Calculated properties

monoclinic zirconium(IV) oxide, Ca substituting for Zr adjacent to F substituting for O / hybrid DFT (HSE06) (remark: the host may rearrange around Ca_Zr–F_O(+1); the host may rearrange around Ca_Zr(0)) / complex binding energy (positive means attraction) for Fermi level at the host's own trapped hole's level 0.59 eV
zinc-blende gallium monoarsenide, As antisite on the Ga site adjacent to the H interstitial / DFT (r2SCAN) / complex binding energy (positive means attraction) for As_Ga⁰ + Hᵢ⁺¹ ⇌ (As_Ga-Hᵢ)⁺¹ 1.27 eV / complex binding energy (positive means attraction) for As_Ga⁰ + Hᵢ⁻¹ ⇌ (As_Ga-Hᵢ)⁻¹ 0.99 eV